{"compound": "TaO⁻ + OH channel of dissociative attachment to TaO(OH) in the gas phase", "method": "PBE0-D3(BJ)//ωB97X-D3(BJ)", "remark": "not checked against measurements", "thermochemical threshold energy at 0 K [eV]": 4.09}
{"compound": "TaN", "space_group": "P-6m2, No. 187", "system": "O_i diffusion, at the highest saddle for diffusion in three dimensions, O next to 1 N and 3 Ta", "method": "r²SCAN", "vibrational energy ħω of O in the fixed host (lower of two modes across the path) [meV]": 68, "vibrational energy ħω of O in the fixed host (higher of two modes across the path) [meV]": 89}